Calculated properties

anatase TiO2 with 1 Al for Ti and 1 V for Ti in 8 formula units, lowest arrangement found, stress-free, space group P2; DD-PBE0 on r2SCAN+rVV10 geometries (remark: not checked against measurements); calculated band gap 3.00 eV
wurtzite-type AlN with ytterbium substituted on 4.17% of the cation sites, zero pressure, single Al46Yb2N48 SQS realization, lowest switching path found with all atoms free to move independently, 48 f.u.; HSE06 on r2SCAN+rVV10 geometries (remark: 4f levels left out); calculated band gap (at the transition state) 4.88 eV
layered hexagonal ZnO, held flat, on a wurtzite-phase (0001) template at +1% epitaxial strain; DFT (LDA) (remark: the same calculation in HSE06 missed its lab check); calculated band gap 1.08 eV
ML SnS (SnS structure), strained by -2% along zigzag and clamped along armchair, atoms relaxed from a polar structure; HSE06 on r2SCAN+rVV10 geometries (remark: not checked against measurements); calculated band gap 2.06 eV
P42/nmc tetragonal HfO2 containing 12.5% silicon on the metal sites, cell and ions relaxed to zero stress, single Hf28Si4O64 SQS cell; HSE06 on r2SCAN+rVV10 geometries (remark: not checked against measurements; the tetragonal cell is distorted, and is tetragonal only on average); calculated band gap (counting any defect levels) 5.73 eV
Zr:HfO2 (monoclinic P21/c, 75% cation substitution, adjacent cation planes ⊥ polar-phase a axis filled in sequence), unstrained Zr24Hf8O64 supercell; HSE06 on r2SCAN+rVV10 geometries; calculated band gap (counting any defect levels) 5.26 eV
Gd-substituted polar orthorhombic ZrO2 with Gd on 6.25% of cation sites and 1.56% of the O sites vacant to compensate it, (111) film, in-plane biaxial strain +2%, a single quasi-random Zr30Gd2O63 configuration, best (lowest) unconstrained path found for reversing P in 32 f.u.; HSE06 on r2SCAN+rVV10 geometries (remark: 4f levels left out); calculated band gap (at the transition state) 5.33 eV
SrTiO3 (perovskite, 8 f.u.) with Ti-for-Sr substitution (×1) and Sr vacancy (×1), most stable of the configurations tested, unstressed, P1 space group; DD-PBE0 on r2SCAN+rVV10 geometries (remark: not checked against measurements; functionals give different space groups); calculated band gap 3.58 eV
tetragonal (P42/nmc) ZrO2 with Yb on 6.25% of the cation sites and compensating vacancies on 1.56% of the O sites, stress-free, one quasi-random Zr30Yb2O63 cell; HSE06 on r2SCAN+rVV10 geometries (remark: not checked against measurements; 4f levels left out); calculated band gap (counting any defect levels) 5.62 eV
perovskite SrTiO3 with 1 Zr for Ti in 4 formula units, (001) film at -1% biaxial strain, space group P1; HSE06 on r2SCAN+rVV10 geometries (remark: not checked against measurements; for one orientation of the dopants); calculated band gap 3.60 eV
polar orthorhombic (Pca21) Hf0.5Zr0.5O2 with Al on 3.12% of the cation sites and Ta on 3.12% of the cation sites, stress-free, one quasi-random Hf15Zr15AlTaO64 cell, uniform polarization reversal with oxygen crossing the cation planes, through Pbcm; HSE06 on r2SCAN+rVV10 geometries; calculated band gap (at the transition state) 5.28 eV
In-substituted AlN in the layered hexagonal phase, kept flat, with In at 16.7% cation-site occupancy, film constrained in plane to the (0001) net of the wurtzite phase, equibiaxial strain +2%, alloy modeled by one Al40In8N48 SQS; HSE06 on r2SCAN+rVV10 geometries (remark: this method missed its lab check); calculated band gap (counting any defect levels) 3.56 eV
Ce-substituted Hf0.5Zr0.5O2 (monoclinic, P21/c) with a Ce cation fraction of 12.5%, cell and ions relaxed to zero stress, single Hf14Zr14Ce4O64 SQS cell; DFT-HSE06 (remark: not checked against measurements); calculated band gap (counting any defect levels) 4.09 eV
wurtzite AlN co-doped with Mg (33.3% of cation sites) and V (16.7% of cation sites), cell and ions relaxed to zero stress, single Al24Mg16V8N48 SQS cell; HSE06 on r2SCAN+rVV10 geometries (remark: this method missed its lab check); calculated band gap (counting any defect levels) 1.50 eV
wurtzite AlN co-doped with Mg (16.7% of cation sites) and Hf (16.7% of cation sites), (0001)-oriented film at +1% biaxial strain, single Al32Mg8Hf8N48 special quasirandom structure; r2SCAN+rVV10 (remark: the same calculation in HSE06 missed its lab check); calculated band gap (counting any defect levels) 2.58 eV
wurtzite-type AlN with scandium substituted on 27.1% of the cation sites, (0001)-oriented film at -1% biaxial strain, single Al35Sc13N48 special quasirandom structure; HSE06 on r2SCAN+rVV10 geometries (remark: this method missed its lab check); calculated band gap (counting any defect levels) 4.93 eV
Ti-alloyed polar Pca2₁ HfO2 with Ti on 18.8% of cation sites, cell relaxed to zero stress, single Hf26Ti6O64 SQS, all units switched together through Pbcm, oxygen penetrating the cation planes; HSE06 on r2SCAN+rVV10 geometries; calculated band gap (at the transition state) 4.46 eV
(Be, Hf) co-doped layered hexagonal AlN with 16.7% Be and 16.7% Hf on the cation sites, layers held flat, cell and ions relaxed to zero stress, single Al32Be8Hf8N48 SQS cell; DFT-PBEsol (remark: the same calculation in HSE06 missed its lab check); calculated band gap (counting any defect levels) 0.82 eV
wurtzite GaN with Hf on 6.25% of the cation sites and compensating vacancies on 2.08% of the cation sites, stress-free, one quasi-random Ga44Hf3N48 cell, lowest unconstrained path found for polarization reversal in 48 formula units; HSE06 on r2SCAN+rVV10 geometries; calculated band gap (at the transition state) 2.24 eV
wurtzite-type GaN with erbium substituted on 25% of the cation sites, no applied stress, one quasirandom Ga36Er12N48 supercell, single-domain homogeneous reversal by way of the h-BN-type structure; HSE06 on r2SCAN+rVV10 geometries (remark: 4f levels left out); calculated band gap (at the transition state) 2.23 eV
polar orthorhombic (Pca21) HfO2 with Sr on 3.12% of the cation sites and compensating vacancies on 1.56% of the O sites, (001) film at -3% biaxial strain, one quasi-random Hf31SrO63 cell; HSE06 on r2SCAN+rVV10 geometries (remark: not checked against measurements); calculated band gap (counting any defect levels) 5.41 eV
Lu-substituted polar orthorhombic Hf0.5Zr0.5O2 with Lu on 6.25% of cation sites and 1.56% of the O sites vacant to compensate it, (111)-oriented film at +2% biaxial strain, single Hf15Zr15Lu2O63 special quasirandom structure; HSE06 on r2SCAN+rVV10 geometries (remark: not checked against measurements); calculated band gap (counting any defect levels) 4.97 eV
La-doped tetragonal (P42/nmc) Hf0.5Zr0.5O2 with La on 6.25% of cation sites and compensating vacancies on 1.56% of O sites, in-plane lattice fixed to the polar phase's (111) plane at +3% biaxial strain, most stable orientation of this phase, one Hf15Zr15La2O63 special quasirandom structure; r2SCAN+rVV10 (remark: not checked against measurements; the tetragonal cell is distorted, and is tetragonal only on average); calculated band gap (counting any defect levels) 4.32 eV
tetragonal ZrO2:La,Nb (P42/nmc, 12.5% La and 12.5% Nb relative to all cations), cell and ions relaxed to zero stress, single Zr24La4Nb4O64 SQS cell; HSE06 on r2SCAN+rVV10 geometries (remark: not checked against measurements); calculated band gap (counting any defect levels) 4.77 eV